{"formula": "cassiterite (tin dioxide)", "case": "substitutional Os impurity at the Sn site, spin state with total moment 3 μB for defect charge +1 and 2 μB for defect charge 0", "xc": "DD-r²SCAN", "mass-weighted displacement ΔQ between charge states +1 and 0 [amu^½ Å]": 1.46, "largest atom displacement on changing charge state, +1/0 [Å]": 0.07}
{"formula": "hydroxylated anatase TiO2(001) at a terminal OH coverage of 4.7 nm⁻²", "case": "Mg atom (in C5H5Mg; bonded to 5 C, and to 3 O of the surface) of the adsorbed product of the step O-H* + MgCp2 → O-Mg(C5H5)* + CpH, θ = 0.78 nm⁻²", "xc": "HSE06 ΔSCF on r²SCAN+rVV10 geometries", "remark": "not checked against measurements; the real surface's full reconstruction is left out; the product may have lower forms", "Mg 2p3/2 core-level shift vs. Mg bonded to 10 C in gas-phase magnesocene [eV]": -1.02}
{"formula": "heavily doped InGaZnO4 (R3m) in which 1.4×10²¹ phosphorus atoms per cm³ replace 11.1% of the zinc atoms", "case": "periodically doped crystal, Ga and Zn segregated by layer, neutral dopants in a C_s configuration, cell held at the pristine r2SCAN size and shape, no spin-orbit interaction", "xc": "LAK on r²SCAN geometries", "remark": "not checked against measurements; the host is distorted throughout the cell; another form is close in energy, and other methods may prefer it; the valence band edge is ill-defined", "calculated mean energy of the P p level in the gap above the valence band edge [eV]": 1.24, "calculated bottom of the P p level in the gap, above the valence band edge [eV]": 1.11, "calculated upper edge of the P p gap level relative to the VBM [eV]": 1.30, "occupancy of the P p level in the band gap [%]": 100, "percentage of the P p defect level within the gap projected onto P [%]": 30}
{"formula": "H atom transfer from adsorbed AlHCl₂ to the Al-terminated NiAl(100) surface, leaving AlCl₂*", "xc": "optB88-vdW//rev-vdW-DF2", "remark": "this method puts whole depositions too far uphill", "surface reaction energy ΔE, each adsorbate in its own cell [eV]": 0.03}
{"formula": "CoCp2 adsorbed on bare InP(110)", "case": "molecular adsorbate, areal density 0.68 nm⁻²", "xc": "HSE06-D3//r²SCAN+rVV10", "remark": "the same calculation in r2SCAN+rVV10 missed its lab check", "energy of adsorption, negative when adsorption is favorable [eV]": -1.09}
{"formula": "Zn-for-Zr substitution in amorphous Ni50Zr50", "case": "sample mean, one value per site", "xc": "PBEsol on r²SCAN geometries", "remark": "the same calculation in r2SCAN missed its lab check; a learned potential made the glass; only 1 site gave a value; sites were chosen for an easy hop of the host's atom", "ΔQ relative to Zr self-diffusion (ΔE_m − E_b, vacancy mechanism, E_b > 0 for attraction) [eV]": 0.24}
{"formula": "the aqueous cleavage of the Ge-Si bond of GeH2F-SiH3 (a cluster model of SiGe) by HF2⁻", "case": "3 further explicit waters, etchant at 1 mol/L, associative path", "xc": "ωB97M-V/C-PCM//B3LYP-D4", "remark": "this method missed its lab check; no saddle was found, so a constrained structure stands in for it", "activation free energy ΔG‡ from the isolated reactants to TS1 at 25 °C (H transfer with formation of the Ge-F bond) [kJ mol⁻¹]": 35.8, "ΔG(isolated reactants → transition state 2) for cleavage of the Ge–Si bond at 25 °C [kJ mol⁻¹]": 156.6}
{"formula": "wurtzite zinc oxide", "case": "substitutional vanadium impurity at the Zn site, charge +1, spin 1, about C3v symmetry, nucleus: Zn with 4 O at 1.95 to 2.02 Å, 3.27 Å from the atom with the most spin, mean of 6 alike", "xc": "DD-PBE0 on HSE06 geometries", "eQV_zz/h (⁶⁷Zn) [MHz]": 10.5, "atomic spin population (Voronoi partitioning) [electrons]": 0.003}